Simulation summary

## the gas-phase reaction AlMe2(OEt) → AlMe2 + OEt
a collision-limit estimate on ωB97M-V//PBE0-D3(BJ) results
remark: not checked against measurements
log10 k$_∞$ (s⁻¹), upper bound, 200 °C: -35.1
log10 k$_∞$ (s⁻¹), upper bound, 300 °C: -25.6
log10 k$_∞$ (s⁻¹), upper bound, 400 °C: -19.0

## the gas-phase reaction Zr(tBu)(NMe2)3 → Zr(NMe2)3 + tBu
a collision-limit estimate on CCSD(T)//PBE0-D3(BJ) results
remark: not checked against measurements
log10 k$_∞$ (s⁻¹), upper bound, 200 °C: -8.9
log10 k$_∞$ (s⁻¹), upper bound, 300 °C: -3.8
log10 k$_∞$ (s⁻¹), upper bound, 400 °C: -0.2

## gas-phase reaction Li(iPrCp) → Li + iPrCp
a collision-limit estimate on r2SCAN-D4//PBE0-D3(BJ) results
remark: not checked against measurements
log10 k$_∞$ (s⁻¹), upper bound, 200 °C: -18.7
log10 k$_∞$ (s⁻¹), upper bound, 300 °C: -12.4
log10 k$_∞$ (s⁻¹), upper bound, 400 °C: -8.0

## gas-phase reaction Zn(acac)2 → Zn(acac) + acac, acac: acetylacetonato
a collision-limit estimate on r2SCAN-D4//PBE0-D3(BJ) results
remark: not checked against measurements
log10 k$_∞$ (s⁻¹), upper bound, 200 °C: -23.7
log10 k$_∞$ (s⁻¹), upper bound, 300 °C: -15.8
log10 k$_∞$ (s⁻¹), upper bound, 400 °C: -10.3